First-principles data

Formula  Case  Functional  Remark  Result
intact Sn–Al bond near the interface of amorphous Al2O3 on a SnO(001) substrate  0.7 Å into the SnO from interface 1, at a site bonded to 1 Al + 4 O, Fermi level at the VBM of SnO  HISS  one site in one model; not checked against measurements  formation energy referenced to the neutral as-built site, charge state 0 0.00 eV
a regular O atom (as a self-trapping site) near the interface of amorphous HfO2 on amorphous In3GaZn2O8  1.3 Å into the amorphous In3GaZn2O8 from interface 1, at a site bonded to 1 Hf + 2 In, Fermi level at the VBM of amorphous In3GaZn2O8  HSE06  one site in one model; not checked against measurements  formation energy referenced to the neutral as-built site, charge state +2 -0.34 eV; formation energy referenced to the neutral as-built site, charge state +1 0.07 eV; formation energy referenced to the neutral as-built site, charge state 0 0.00 eV